{"formula": "Br2O6Sr", "sg": "Cc", "xc": "DFT-r2SCAN", "magnetic moment [μB/atom]": 0.00}
{"formula": "I5MnTi", "sg": "P-1", "xc": "r²SCAN+U+rVV10", "remark": "the magnetic order is undecided", "largest atomic moment [μB]": 4.60, "magnetisation [T]": 0.28, "lead of parallel spins over the best other order [meV per magnetic atom]": 0.0}
{"formula": "B4F13K", "sg": "R3", "xc": "DFT-r2SCAN", "magnetic moment [μB/atom]": 0.00}
{"formula": "KMnO2", "sg": "Pmmn", "xc": "r²SCAN+U", "density [g/cm³]": 3.96}
{"formula": "Fe2O7P2", "sg": "P-1", "xc": "DFT-r2SCAN", "calculated least direct gap [eV]": 1.33}
{"formula": "O4TaYb", "sg": "C2/c", "xc": "DFT-HSE06", "calculated band gap [eV]": 4.63}
{"formula": "CuGdK2Mo2O10", "sg": "P-1", "xc": "DFT-HSE06", "magnetic moment [μB/atom]": 0.00}
{"formula": "CuNa3Te2", "sg": "Ibam", "xc": "DFT-r2SCAN", "formation energy [eV/atom]": -0.75}